According to rev-vdW-DF2, the reaction Ru(PhEt)* + O* → Ru* + cyclo[C(CH2CH3)(O)CHCHCHCHCH]* on Ru(0001) (PhEt: ethylbenzene) (remark: this method missed its lab check; only an estimate, as no saddle converged) has an activation barrier from the separately adsorbed reactants of 2.02 eV.